Simulation summary

Task: estimate the r2SCAN+rVV10 result for a neutral N interstitial in Sr2Cu3Al6 (P31m) (33-atom cell).
Answer: DOS within ~0.4 eV of EF 0.395 states/eV per atom

Q: What does AM05 give for a neutral Rh vacancy (site 2 of 2) in WMoRh2 (Pmm2) (32-atom cell, from the pure elements) (remark: doubtful: it includes the strain energy of another functional's geometry)?
A: The E_f is 3.89 eV.

Q: What does PBEsol give for a neutral Pd-site vacancy (site 2 of 5) in tetragonal YTi3Pd12 (P4/mmm) (supercell of 32 atoms)?
A: The DOS within ~0.4 eV of EF is 0.243 states/eV per atom.

Q: What does PBEsol give for the (010) monoclinic Cu2CdGeS3Se surface (Cm) (7.8 Å thin film)?
A: The calculated band-gap energy is 1.36 eV.

Q: What does optPBE-vdW give for a substitutional P impurity at the O site (site 1 of 3) in a sheet of AsO2 (1 out of 16)?
A: The net spin magnetisation per cell is 1 Bohr magnetons and the maximum spin magnetic moment on a single atom is 0.367 Bohr magnetons.

Task: estimate the HSE06+D3 result for rhombohedral InS (R-3m).
Answer: length of lattice vector a 3.879 angstrom, unit-cell parameter c 24.91 angstrom, density 4.507 g/cm3, average distance from each atom to its closest neighbor 2.517 angstrom and mean layer spacing 8.303 angstrom
Experiment gives InS (orthorhombic, Pnnm) a density of 5.2 g/cm³ (298 K).

Task: estimate the HSE06 result for the (110) cubic SrCaGe surface (F-43m) (7.8 Å thin film).
Answer: calculated band-gap energy 0.19 eV

Q: What does r2SCAN+rVV10 give for a substitutional Pd impurity at the Cu site (site 3 of 3) in orthorhombic Y4CoCu3 (Pmm2) (1 out of 12) (remark: doubtful: it includes the strain energy of another functional's geometry)?
A: The ΔE_sub is -1.38 eV.